First-principles data

At the HSE level, RhPt2Bi4 (C2/m) shows a near-Fermi-level density of states (DOS, window half-width ≈ 0.4 eV) of 0.393 states/eV per atom.
According to r²SCAN, silicon-site zinc (6-fold site) in Zr2Ni12Si7 (P-3, no. 147) (1 of 14 replaced) (remark: doubtful: the average over energy may be far from the value at the Fermi level itself, and can even change the other way) has a near-Fermi-level density of states (DOS, window half-width ≈ 0.4 eV) of 0.498 states/eV per atom.
According to HSE, a neutral Zn-on-Mg antisite in MgHfCuZn (F-43m) (32-atom cell) has a near-Fermi-level density of states (DOS, window half-width ≈ 0.4 eV) of 0.294 states/eV per atom.
At the HSE level, Mg2Ag3PdZn2 (Fmmm) shows a near-Fermi-level density of states (DOS, window half-width ≈ 0.4 eV) of 0.271 states/eV per atom and a highest Gamma-point phonon wavenumber of the calculated cell of 264.3 cm⁻¹.
At the rev-vdW-DF2 level, NiAs-type AlAs (remark: doubtful) shows a near-Fermi-level density of states (DOS, window half-width ≈ 0.4 eV) of 0.290 states/eV per atom.
At the HSE level, silver-site indium in Au4Ag (I4/mmm, no. 139) (1 of 5 replaced) shows a near-Fermi-level density of states (DOS, window half-width ≈ 0.4 eV) of 0.224 states/eV per atom.
According to GGA-PBEsol, YSc3C2S2 (P3m1) has a near-Fermi-level density of states (DOS, window half-width ≈ 0.4 eV) of 0.119 states/eV per atom.
According to optB88-vdW, C15 TaV2 has a near-Fermi-level density of states (DOS, window half-width ≈ 0.4 eV) of 1.331 states/eV per atom.
At the r²SCAN level, Mn3FePdNi5 (Pmm2, no. 25) (remark: doubtful: it relaxed to a cell whose proportions differ from the given one's by over 8%) shows a near-Fermi-level density of states (DOS, window half-width ≈ 0.4 eV) of 0.658 states/eV per atom, an electron spin polarization in an energy window around EF of -48.62 %, a Voigt–Reuss–Hill shear modulus of 67.17 GPa, a Hill Young's modulus EH of 177.5 GPa, a highest Gamma-point phonon wavenumber of the calculated cell of 279.6 cm⁻¹ and a highest spin magnetic moment among all atomic sites of 3.771 Bohr magnetons.
According to r2SCAN+SOC, a neutral zirconium-site vacancy (8-fold site) in Zr5Pb3Te (P6_3/mcm, no. 193) (supercell size: 36 atoms) has a near-Fermi-level density of states (DOS, window half-width ≈ 0.4 eV) of 0.560 states/eV per atom.
At the r2SCAN-L level, Sb substituting for Ti (site 2 of 4) in HfTi4S4Se6 (P3m1) (6.25% Sb) shows a near-Fermi-level density of states (DOS, window half-width ≈ 0.4 eV) of 0.317 states/eV per atom.
At the HSE12 level, a neutral hafnium-site vacancy in HfZrSbAs (P-6m2, no. 187) (supercell size: 32 atoms) shows a near-Fermi-level density of states (DOS, window half-width ≈ 0.4 eV) of 0.331 states/eV per atom.
At the LDA level, MgPtTe (F-43m) shows a near-Fermi-level density of states (DOS, window half-width ≈ 0.4 eV) of 0.179 states/eV per atom.
At the MS-B86bl level, zirconium-site hafnium in ScZrRh2 (Fm-3m, no. 225) (1 of 8 replaced) shows a near-Fermi-level density of states (DOS, window half-width ≈ 0.4 eV) of 0.736 states/eV per atom.
According to BEEF-vdW, C15 ScCo2 has a near-Fermi-level density of states (DOS, window half-width ≈ 0.4 eV) of 1.149 states/eV per atom, an electron spin polarization in an energy window around EF of -47.31 % and a highest spin magnetic moment among all atomic sites of 1.171 Bohr magnetons.
According to GGA-PBEsol, a neutral tungsten-site vacancy in NbWMoCo5 (Amm2, no. 38) (supercell size: 32 atoms) has a near-Fermi-level density of states (DOS, window half-width ≈ 0.4 eV) of 1.164 states/eV per atom, an electron spin polarization in an energy window around EF of -1.70 %, a total magnetization of the cell of 0.517 Bohr magnetons and a highest spin magnetic moment among all atomic sites of 0.728 Bohr magnetons.
At the HISS level, sulfur-site tellurium (next to 2 La and 4 Y) in La3Y5S8 (R-3m, no. 166) (1 of 16 replaced) shows a near-Fermi-level density of states (DOS, window half-width ≈ 0.4 eV) of 0.358 states/eV per atom.
According to MS1, ordered Mg3In0.5Al0.5 (P4/mmm, no. 123) has a near-Fermi-level density of states (DOS, window half-width ≈ 0.4 eV) of 0.405 states/eV per atom.
At the r2SCAN+D4 level, CuGa5O8 (F-43m, no. 216) shows a near-Fermi-level density of states (DOS, window half-width ≈ 0.4 eV) of 0.472 states/eV per atom, an electron spin polarization in an energy window around EF of -11.47 % and a highest spin magnetic moment among all atomic sites of 0.064 Bohr magnetons.
According to mTASK, ZrNb3Al2C2 (P3m1, no. 156) has a near-Fermi-level density of states (DOS, window half-width ≈ 0.4 eV) of 0.315 states/eV per atom.
According to GGA-PBEsol, niobium-site tantalum (site 8 of 8) in ordered NbAs0.375P0.625 (Pmm2, no. 25) (12.5% Ta-doped) has a near-Fermi-level density of states (DOS, window half-width ≈ 0.4 eV) of 0.264 states/eV per atom.
According to r2SCAN+D3(BJ), a neutral aluminum-on-zinc antisite (next to 2 Al, 2 Mo and 6 Zn) in Mo2Zn9Al3 (P-3m1, no. 164) (supercell size: 42 atoms) has a near-Fermi-level density of states (DOS, window half-width ≈ 0.4 eV) of 0.278 states/eV per atom.
At the GGA-PBEsol level, a neutral zinc-on-lanthanum antisite in La2RuZn3 (R-3m, no. 166) (supercell size: 24 atoms) shows a near-Fermi-level density of states (DOS, window half-width ≈ 0.4 eV) of 0.667 states/eV per atom.
At the r2SCAN+rVV10 level, Y substituting for Ta (site 1 of 2) in Ta2WMoS8 (P3m1) (1 in 6) shows a near-Fermi-level density of states (DOS, window half-width ≈ 0.4 eV) of 0.276 states/eV per atom.